Computed values

Task: estimate the DFT-HSE06 result for a regular Si-Si bond with added O near the interface of SiO2 on Si(001) (0.2 Å into the amorphous SiO2 from interface 2) (remark: one site in one model; not checked against measurements).
Answer: ΔE_rxn for passivation (ref. molecular O2, EF at Si midgap, neg. = exothermic) -4.05 eV and reaction energy for defect + H2O → passivated defect + H2 (negative if exothermic), Fermi level at midgap of Si -1.43 eV

Q: What does HISS give for a Si dangling bond (backed by two Si and one O) with added O near the interface of HfO2/SiO2 on Si(001) (0.6 Å deep in Si, interface 1, top SiO2/Si(001) interface) (remark: one site in one model; the site was built around H, so may be tight; a lower structure may be missing; the passivant also bonds to other atoms; the defect moves or rebonds away from this site; not checked against measurements)?
A: The ΔE_rxn for passivation (ref. molecular O2, EF at Si midgap, neg. = exothermic) is -4.06 eV and the reaction energy for defect + H2O → passivated defect + H2 (negative if exothermic), Fermi level at midgap of Si is -1.31 eV.

Q: What does HISS give for a Si dangling bond (backed by three Si) with added O near the interface of SiO2 on Si0.75Ge0.25(001) strained to Si (0.8 Å into the Si0.75Ge0.25 from interface 2) (remark: one site in one model; the site was built around H, so may be tight; a lower structure may be missing; the passivant also bonds to other atoms; not checked against measurements)?
A: The passivation reaction energy relative to O2 molecules, with the Fermi level at Si0.75Ge0.25 midgap (negative if exothermic) is -3.16 eV and the passivation reaction energy (negative if exothermic) from H2O, releasing H2 (Fermi level at mid-gap of Si0.75Ge0.25) is -0.40 eV.

Task: estimate the HISS result for an N vacancy with added O near the interface of Al2SiO5 on GaN(0001) (1.5 Å into the GaN from interface 1, the Ga face, (0001), of GaN against Al2SiO5) (remark: one site in one model; the defect moves or rebonds away from this site; includes a wider rearrangement of the stack; not checked against measurements).
Answer: passivation reaction energy relative to O2 molecules, with the Fermi level at GaN midgap (negative if exothermic) -3.34 eV and passivation reaction energy (negative if exothermic) from H2O, releasing H2 (Fermi level at mid-gap of GaN) -0.58 eV